First-principles data

β-Si3N4(0001) with 6.0 NH2/nm² and 6.0 NH/nm², band of the bend of NH bonded to two Si (mixed with the bend of CH bonded to two C and Ru; 2 modes per cell) at the reacting site after the step N-H* + Ru(EtCp)(dmpd) → N-Ru(EtCp)* + Hdmpd (dmpd = 2,4-dimethylpentadienyl), lateral cell size 1.5 nm² by r²SCAN+rVV10 (remark: not checked against measurements; the product may have lower forms) => infrared intensity per cell for polarization perpendicular to the surface 5.6 km/mol
hydroxyl-terminated α-Al2O3(0001) at a bridging OH coverage of 15.3 nm⁻², surface O atom (bonded to 2 Al, and to B of the adsorbate; 0.1 Å below the adsorbate-free surface's top heavy atom; one of 3 alike) beside the adsorbed product of the step O-H* + (O)2BCl* → (O)3B* + HCl (earlier: BCl3 binds at O-H and loses Cl as HCl, then the grafted group loses Cl as HCl to another O-H), adsorbate coverage of 0.73 per nm² by r²SCAN on r²SCAN+rVV10 geometries (remark: the product may have lower forms) => ground-state Bader charge of O -1.64 e, Bader charge of O with the core hole (hole charge included) -0.93 e, difference between the highest and lowest initial-state O 1s shifts of like atoms 0.12 eV
clean InP(110), N atom (bonded to 2 C and Si, and to In of the surface) of intact adsorbed SiMe2(NMe2)2, adsorbate coverage of 0.68 per nm² by HSE06 ΔSCF on r²SCAN+rVV10 geometries (remark: not checked against measurements) => N 1s core-electron binding energy shift (ΔCEBE) from N with 2 C and one Si as bonded neighbors in an isolated Me2Si(NMe2)2 molecule 0.42 eV
Zn(C2H5)(acac)(ads) → Zn(acac)(ads) + C2H5(ads) over Co(0001), acac: acetylacetonate by harmonic transition-state theory on r²SCAN+rVV10//rev-vdW-DF2 (remark: the same calculation in rev-vdW-DF2 missed its lab check on barriers) => log10(k_rev/s⁻¹) at 300 °C, per site at unit coverages 6.2, log10 of the probability of reaction per surface impingement from the gas at 300 °C 0.0
N transport along the Σ9 (221) symmetric [1-10]-tilt grain boundary in face-centered cubic Cu by r²SCAN (remark: this method missed its lab check) => interstitial N E_m ∥ [1-10] 0.27 eV, interstitial N E_m ∥ [11-4] 1.03 eV
Pr-doped monoclinic HfO2 (P21/c) with Pr on 18.8% of cation sites and charge-compensating vacancies on 4.69% of O sites, σ = 0, single SQS configuration, Hf26Pr6O61 by LDA (remark: not checked against measurements) => average ion-clamped dielectric constant ε_∞ 4.85
C-type yttria, tin atom occupying an yttrium lattice site, charge 0, spin 1/2, on the Y site with 6 O at a mean 2.28 Å, about S6 symmetry, nucleus: O with 3 Y at 2.26 to 2.33 Å and 1 Sn at 2.27 Å, 2.27 Å from the atom with the most spin, mean of 6 alike by HSE06 (remark: this charge is never the stable one) => integrated p spin density inside the atomic PAW sphere 0.056 electrons
NH3* → NH2* + H* on Ru(10-15) with 2.4 Me-amd per nm², 1.69 nm² cell, Me-amd: N,N'-dimethylacetamidinate by harmonic transition-state theory on optB88-vdW//rev-vdW-DF2 (remark: the same calculation in rev-vdW-DF2 missed its lab check on clean surfaces' barriers; any barrier to entering the layer is left out) => log₁₀ of the reaction probability per gas-surface collision at 300 °C, without blocking by the layer -3.7
hydroxylated m-HfO2(-111) surface (OH coverage: 2.3 nm⁻² terminal, 2.3 nm⁻² bridging), band of the wag of CH2 bonded to Al and C (mixed with the rock of CH3 bonded to C; 2 modes per cell) at the reacting site after the step O-H* + AlEt3 → O-AlEt2* + C2H6, lateral cell size 1.3 nm² by PBEsol (remark: not checked against measurements; the product may have lower forms; rough, from few k-points) => infrared intensity per cell, sum of the two in-plane polarizations 10 km/mol
cubic gallium phosphide, platinum atom occupying a gallium lattice site, spin state with total moment 1 μB for defect charge 0 and 0 μB for defect charge -1 by r²SCAN (remark: the spin is unsure; a lower electronic state was found; such values missed their lab check) => Franck–Condon shift d_FC in charge state 0, from the geometry of charge state -1 0.18 eV, Huang–Rhys factor S for relaxation in charge state 0 from the geometry of charge state -1 13, effective phonon energy ħΩ in charge state 0, along the 0/-1 configuration coordinate 13 meV, Franck–Condon shift d_FC in charge state -1, from the geometry of charge state 0 0.16 eV, Huang–Rhys factor S for relaxation in charge state -1 from the geometry of charge state 0 12, effective phonon energy ħΩ in charge state -1, along the 0/-1 configuration coordinate 12 meV
HZO (space group Pc), platinum atom occupying a hafnium lattice site, polar orthorhombic phase, Hf and Zr in alternate (001) planes, charge -1, spin 1/2, about C1 symmetry, nucleus: O with 1 Hf at 2.03 Å and 2 Zr at 2.03 to 2.13 Å, 2.81 Å from the atom with the most spin by r²SCAN on HSE06 geometries (remark: in a test radical the isotropic part was over 25% off the all-electron value) => a_iso(¹⁷O) -16.7 MHz, anisotropic ¹⁷O hyperfine coupling constant b (A∥ = a + 2b) -3.02 MHz
amorphous porous organosilicate (SiCOH) with a 2:3 molar ratio of methyl groups to silicon (Si27C18O45H54 structural model), one NO molecule, bottleneck of one cell, d(center–nearest atom) = 3.03 Å in the unperturbed host, guest–host d_min = 2.99 Å for O···H by rev-vdW-DF2 on r²SCAN+rVV10 geometries (remark: not checked against measurements; the glass is a bond-switching model; the search can miss sites where the gas takes an electron or reacts; a lower path may be missing; the top is approximate, as no saddle converged) => percolation barrier for permeation through the glass, measured from the free gas -0.10 eV, E_TS − E_min for diffusion (TS: highest point of the easiest path through the glass, min: lowest-energy site) 0.13 eV